Q: What does r2SCAN give for Na3PSe3S (R3c)?
A: The nearest neighbours (P–S) is 2.04 Å, the nearest neighbours (P–Se) is 2.23 Å and the nearest neighbours (Na–S) is 2.83 Å.

Q: What does r2SCAN give for PtPd2La3 (Cmmm)?
A: The resistivity times mean free path along worst axis is 13.1 ×10⁻¹⁶ Ω m².

Task: estimate the r2SCAN result for In2Zn2Sr (I4/mmm).
Answer: width of hyperbolic range 0.00 eV and mean interband ε2 from 800 to 2500 nm 18

Task: estimate the r2SCAN result for Ti3La4O8S4 (C2).
Answer: gap slope with pressure -54.7 meV/GPa, computed gap slope with log volume 5.08 eV, computed least direct gap slope with log volume 5.28 eV and hydrostatic bulk modulus 92.8 GPa

Q: What does r²SCAN+rVV10 give for AuAg2SrBr8 (P2/m)?
A: The states at Fermi level with spin-orbit coupling is 0.33 per eV per atom.

Task: estimate the r2SCAN result for Sn2ZnRh2 (P4/mbm).
Answer: mean Bader charge (Rh) -0.75 e, mean Bader charge (Zn) 0.35 e and mean Bader charge (Sn) 0.58 e

Task: estimate the r²SCAN+U result for Ta4Mn11O21 (P-3c1).
Answer: mean electron mass 1.20 electron masses

Q: What does r2SCAN give for Cs3Rb2KF6 (C2/m)?
A: The electron density of states mass is 0.45 m_e, the effective density of conduction states at 300 K is 7.6e+18 per cm³, the distance to the next conduction band is 1.22 eV, the hole mass is 5.2 m_e, the hole density of states mass is 15 m_e and the effective density of valence states at 300 K is 1.4e+21 per cm³.

Q: What does r2SCAN give for LaPtAl (P-62m)?
A: The resistivity times mean free path along worst axis is 26.8 ×10⁻¹⁶ Ω m².

Q: What does r²SCAN+rVV10 shifted to the HSE06 gap give for C10H8Cl2CuN2 (P-1)?
A: The refractive index at long wavelengths is 1.86, the electronic permittivity is 3.47, the refractive index at 589 nm is 1.92, the birefringence at long wavelengths is 0.458, the birefringence at 589 nm is 0.520 and the Abbe number is 20.

Q: What does r²SCAN+rVV10 shifted to the HSE06 gap give for K2CaZrSe4 (P2/m)?
A: The computed onset above band gap is 0.22 eV, the onset of direct absorption at 10 per μm is 2.90 eV, the direct absorption at 589 nm is 2.5 per μm and the efficiency of an ideal solar cell 0.5 μm thick by direct absorption is 23.3 %.

Task: estimate the r2SCAN result for K3TlF4 (Amm2).
Answer: hole mass (along a) 0.64 m_e, hole mass (along b) 0.65 m_e and hole mass (along c) 0.65 m_e

Q: What does r²SCAN+rVV10 give for PaEr2K2S6 (C2/m)?
A: The sizes of spin moments without 4f moments (with spin-orbit coupling, Pa) is 0.88 μB and the net spin moment without 4f moments (with spin-orbit coupling) is 0.95 μB per formula unit.

Task: estimate the r²SCAN+rVV10 result for SnLa4Te2Se (P2/m).
Answer: states at Fermi level with spin-orbit coupling 0.45 per eV per atom

Task: estimate the r2SCAN result for BaRhCu (P-6m2).
Answer: permittivity at 633 nm (ε1) 2.2 and permittivity at 633 nm (ε2) 16

Task: estimate the r2SCAN result for Nb2BS (P63/mmc).
Answer: nearest neighbours (Nb–B) 2.26 Å and nearest neighbours (Nb–S) 2.61 Å

Task: estimate the r2SCAN result for LaScMgIn (F-43m).
Answer: nearest neighbours (La–Mg) 3.26 Å and nearest neighbours (Sc–In) 3.26 Å

Task: estimate the r²SCAN+rVV10 result for Cd2ZrF8·6H2O (C2/c).
Answer: volume 9.4 Å³ per atom

Q: What does r2SCAN give for VMo4Si3 (I4/mcm)?
A: The quadrupole coupling size (Mo) is 1.79 MHz and the highest NQR line (Mo) is 0.488 MHz.

Q: What does r2SCAN give for Ca3Ni4Ge4 (Immm)?
A: The nearest neighbours (Ni–Ge) is 2.32 Å, the nearest neighbours (Ca–Ge) is 3.06 Å and the nearest neighbours (Ca–Ni) is 3.11 Å.

Q: What does r2SCAN give for Mn3TaHf2 (P63/mmc)?
A: The energy of formation is -0.13 eV per atom.

Task: estimate the r2SCAN result for the 119Sn Mössbauer spectrum of BaPdPtSn2 (I-4m2).
Answer: isomer shift against CaSnO3 or SnO2 (Sn) 1.90 mm/s, quadrupole splitting (Sn) -0.90 mm/s, field gradient Vzz (Sn) 10.7 ×10²¹ V/m² and field gradient's asymmetry (Sn) 0.25

Task: estimate the r2SCAN result for ZnCuS2 (P-4m2).
Answer: net moment 0.03 μB per atom

Q: What does r2SCAN give for TiAgB (R-3m)?
A: The field gradient Vzz (Ti) is 2.67 ×10²¹ V/m², the field gradient's asymmetry (Ti) is 0.00, the quadrupole coupling size (Ti) is 15.9 MHz, the highest NQR line (Ti) is 3.41 MHz, the field gradient Vzz (Ag) is -0.06 ×10²¹ V/m² and the field gradient's asymmetry (Ag) is 0.00.

Task: estimate the r2SCAN result for Sc4C2F (R-3m).
Answer: resistivity times mean free path along worst axis 130 ×10⁻¹⁶ Ω m²

Task: estimate the r2SCAN result for CaCu2GeSi (I4mm).
Answer: mean Bader basin volume (Ca) 13.2 Å³, mean Bader basin volume (Cu) 15.0 Å³, mean Bader basin volume (Ge) 21.2 Å³ and mean Bader basin volume (Si) 18.7 Å³

Task: estimate the r2SCAN result for Zr2PdS4 (Cm).
Answer: mean electron mass 0.89 electron masses

Task: estimate the r²SCAN+U result for Ba3NiRu2O9 (P63/mmc).
Answer: electrons per atom (filled shells, Ba 5p) 5.9, band centre from the valence band top (filled shells, Ba 5p) -11.21 eV, electrons per atom (filled shells, Ni 3d) 8.1, band centre from the valence band top (filled shells, Ni 3d) -3.48 eV, electrons per atom (filled shells, Ru 4d) 5.6 and band centre from the valence band top (filled shells, Ru 4d) -4.21 eV

Task: estimate the HSE06 result for fredrikssonite (Mg2MnO5B).
Answer: sizes of the largest moments within atomic spheres (Mn) 3.33 μB

Task: estimate the r2SCAN result for Cu2Pt3Ba (P6/mmm).
Answer: computed band gap 0.00 eV

Task: estimate the r2SCAN result for AgCuY2 (P4/mmm).
Answer: resistivity times mean free path along worst axis 12.8 ×10⁻¹⁶ Ω m²

Q: What does r²SCAN+rVV10 give for C6H14Mo2N2O8S4Zn (P21)?
A: The energy of formation is -0.76 eV per atom.